Computed values

According to HSE, Cs$_{3}$Sb$_{2}$Br$_{9}$ (cesium antimony bromide) (P-3m1) has a calculated minimum vertical gap between the valence and conduction bands of 2.38 eV. In the lab, Cs3Sb2Br9 (P-3m1) shows a band gap of 2.36 eV (trigonal).